crystal, system, method, remark, mean length of the P atom's bonds to the host (in the top atomic layer (a covered site)) [Å], "mean P–host bond length, layer 1, threefold site [angstrom]", average P–host bond length for P in the third atomic layer [angstrom], mean length of the P atom's bonds to the host in the fifth atomic layer [angstrom]
H-covered AlN(000-1), "neutral P atom on N's site, H on three top atoms in four, 1.00 nm² cell", r2SCAN+rVV10, includes a rearrangement of the surface, 2.29, 2.29, 2.22, 2.22